First-principles data

BLYP gives an Al$_{3}$PAs$_{2}$(100) slab (#119) (6.0 Å thick) a computed band-gap energy of 0.4 eV.

r²SCAN predicts that vanadium substituting for Hf in HfTaB$_{4}$ (#191) (1 of 4 replaced) (remark: doubtful) has a lattice parameter c of 6.747 Å and a volumetric strain based on volume per atom of -1.865 %.

HSE predicts that P substituting for Sb in a sheet of BiSbSeTe$_{2}$ (1 of 7 replaced) has a computed widest band gap in the vicinity of the Fermi level of 1.157 eV and a computed energy separation between the highest filled and lowest empty states of 1.157 eV.

DFT-LDA gives a BaSr$_{4}$O$_{5}$(010) slab (#12) (7.3 Å thick) a computed band-gap energy of 1.9 eV.

HSE predicts that the (110) surface of BaCa3Ge2 (Pmc21) (13.0 Å film) has a γ$_{surf}$ of 0.6 J m⁻².

HSE gives CaMgCu$_{4}$Si$_{2}$Se$_{6}$Te$_{2}$ (#8) a formation energy per atom of -0.7 eV atom⁻¹.

PET-OMat-S (machine-learned potential) predicts that a Fe$_{2}$RhAu(100) slab (#139) (5.7 Å thick) has a γ$_{surf}$ of 1.9 J m⁻².

HSE gives ZrMn4In (F-43m) a density of states within about 0.4 eV of the Fermi energy of 0.403 states/eV per atom, a spin polarisation of the electronic states near the Fermi level of -32.99 % and a maximum site-projected spin moment of 4.167 μB.